1. tetragonal LaMn4Zn8 (No. 139): PBE DOS within ~0.4 eV of E_F 0.853 states/eV per atom, electron spin polarization in an energy window around E_F -30.37 %, largest atomic spin magnetic moment 2.669 μB